Computed values

When [WO2(C2O4)(OH)2]²⁻(aq) (distorted octahedral, singlet, ligand bound by 2 carboxyl O; ligand, in any protonation state: oxalate) is calculated with B3LYP-D4/C-PCM with no outer waters, the highest harmonic wavenumber is 3801 cm-1. When [Si(C2H4NO2)(OH)3] in water (trigonal bipyramidal, singlet, ligand bound by 1 amine N and 1 carboxyl O; ligand, in any protonation state: glycinate) is calculated with B3LYP-D4/C-PCM with no outer waters, the highest harmonic wavenumber is 3822 cm-1. We ran B3LYP-D4/C-PCM with no outer waters on the aqueous [Mo(H2O)6]³⁺ ion (quartet state, octahedral geometry) and found that its highest harmonic wavenumber is 3784 cm-1. When [WO3(H2SiO4)]²⁻(aq) (distorted trigonal bipyramidal, singlet, ligand bound by 2 O, protonated at O ×2; ligand, in any protonation state: silicate) is calculated with B3LYP-D4/C-PCM with no outer waters, the highest harmonic wavenumber is 3814 cm-1.